{"formula": "gas-phase dissociation Si(OH)(OEt)⁺ → Si(OEt)⁺ + OH", "xc": "ωB97M-V//ωB97X-D3(BJ)", "remark": "not checked against measurements", "fragmentation energy at 0 K [eV]": 2.59}
{"formula": "indium interstitial in amorphous Ta50Si20N30", "case": "inserted into the largest voids, then relaxed, average over sites", "xc": "r²SCAN", "remark": "not checked against measurements; a learned potential made the glass; the glass settled further at some sites", "heat of solution relative to bulk In [eV]": 1.64}
{"formula": "an O vacancy with added 2 F near the interface of amorphous SiO2 on amorphous InGaZnO4", "case": "2.2 Å into the amorphous InGaZnO4 from interface 2", "xc": "HISS", "remark": "one site in one model; not checked against measurements", "EB (positive = exothermic binding) from 2 atomic F, same charge 0 on both sides of the reaction [eV]": 9.40, "Eb relative to 2 free F atoms (positive if bound), EF at the CBM of a-InGaZnO4 [eV]": 9.40}
{"formula": "gas-phase dissociative ionization e⁻ + AlCl(NMe3) → Al(NMe3)⁺ + Cl + 2 e⁻", "xc": "ωB97M-V//ωB97X-D3(BJ)", "remark": "not checked against measurements", "thermochemical onset at 0 K [eV]": 9.72}
{"formula": "CCCC* → CCC* + C* on Ru/Si-terminated RuSi(110) (CsCl structure)", "xc": "optB88-vdW//rev-vdW-DF2", "remark": "not checked against measurements; the surface itself rearranges", "reaction energy at infinite separation of the adsorbed species [eV]": 0.27}
{"formula": "otherwise clean Si(001)-(2×1) with one P substituent in the nearest equivalent top site unbonded to the site", "case": "reaction H* + H* → H2(g) (recombinative desorption) at the two atoms of one dimer (Si-H and Si-H), lateral cell area of 2.36 nm²", "xc": "transition-state theory on HSE06-D3(BJ)//r2SCAN+rVV10", "remark": "r2SCAN+rVV10 missed its lab check on barriers", "log k (base 10, s⁻¹), 400 °C": -5.0, "log k (base 10, s⁻¹), 600 °C": -0.8, "log k (base 10, s⁻¹), 800 °C": 1.9, "log k (base 10, s⁻¹), 1000 °C": 3.7}
{"formula": "interstitial H near the interface of amorphous HfO2 on amorphous InGa3Zn2O8", "case": "3.8 Å into the amorphous HfO2 from interface 2, bonded to 1 O at charge +1, bonded to 3 Hf at charge -1", "xc": "HSE", "remark": "one site in one model; one charge is only metastable; includes a wider rearrangement of the stack; this method missed its lab check; includes rebonding", "ΔQ between the relaxed geometries of charge states +1 and -1 [amu^½ Å]": 18.3}
{"formula": "MoO2Br2(ads) → MoOBr2(ads) + O(ads) on Mo(110) at a H precoverage of 5.3 nm⁻²", "case": "lateral cell area: 1.12 nm²", "xc": "RPBE//rev-vdW-DF2", "remark": "it may split as it lands; the barrier may be too high, as the path starts above the reactants' lowest state", "forward activation barrier from the adsorbed reactant [eV]": 0.56}
{"formula": "SiBr adsorbed on Si-terminated C49-TiSi2(021) (axes a < c < b)", "xc": "RPBE//rev-vdW-DF2", "remark": "the same calculation in rev-vdW-DF2 missed its lab check", "formation energy (gas-phase references: SiH4, HBr, H2) [eV]": -1.14}
{"formula": "InGaZnO4 in a low-density amorphous state at 5.53 g/cm³", "case": "O atom (bonded to 1 In, 1 Ga and 1 Zn at 1.87 to 2.03 Å), pristine structure from quench run 1", "xc": "LAK on r2SCAN geometries", "remark": "such values missed their lab check; a learned potential made the glass", "nuclear quadrupole coupling constant C_Q of ¹⁷O [MHz]": 3.73}
{"formula": "gaseous C6H5F", "case": "name: fluorobenzene", "xc": "B2GP-PLYP-D3(BJ)//ωB97X-D3(BJ)", "IP_vert [eV]": 9.33, "adiabatic ionisation energy [eV]": 9.10}
{"formula": "pair of neutral V and Cr atoms in vacuum", "case": "lowest electronic state found, classical scattering, repulsive part of the potential, vs. center-of-mass energy", "xc": "scalar-relativistic r2SCAN", "remark": "not checked against measurements", "σMT(E = 100 eV) [Å²]": 2.76, "σMT(E = 300 eV) [Å²]": 1.76, "σMT(E = 1000 eV) [Å²]": 0.984, "σMT(E = 3000 eV) [Å²]": 0.488}
{"formula": "VSi2", "sg": "P6222", "case": "interstitial F", "xc": "LAK + defect scattering theory", "remark": "not checked against measurements; only the initial slope, as a whole at.% may add far less", "orientationally averaged specific residual resistivity (dilute limit) [μΩ cm per at.%]": 51.7}
{"formula": "4H-SiC", "sg": "P63mc, hexagonal", "case": "silicon–carbon divacancy (V_Si–V_C), 4H polytype, charge +1, spin 3/2, on the hexagonal site of C and the hexagonal site of Si, about C3v symmetry, nucleus: C with 4 Si at 1.88 to 1.89 Å, 2.91 Å from the atom with the most spin, mean of 3 alike", "xc": "PBEsol on HSE06 geometries", "remark": "a state with opposed spins is lower; not HSE06's ground state; not a gapped ground state in this method", "¹³C Fermi contact term a [MHz]": 4.54, "¹³C anisotropic hyperfine parameter b (A∥ = a + 2b) [MHz]": 1.79, "Voronoi spin population of the atom [electrons]": 0.050}
{"formula": "H-terminated Si(100)-(2×1), one H per surface dimer atom", "case": "reaction Si-H* + HfCpCl3 → Si-Cl* + HfH(C5H5)Cl2 (HfCpCl3 = trichloro(cyclopentadienyl)hafnium), slab cell with a surface area of 1.18 nm²", "xc": "r2SCAN+rVV10", "bond distance of the new Si-Cl bond in the final state [angstrom]": 2.08}
{"formula": "gas-phase reaction AuCl(C2Me2) → AuCl + butyne", "case": "C2Me2: 2-butyne, butyne: 2-butyne", "xc": "PBE0-D3(BJ)", "reactant Au-C distance to the leaving group [angstrom]": 2.127, "summed Wiberg-Mayer bond order to the departing ligand": 0.71, "sum of Bader atomic charges over the leaving ligand in the reactant [e]": 0.19, "electronic dissociation energy with fragments kept at their geometries in the reactant [kJ mol⁻¹]": 236}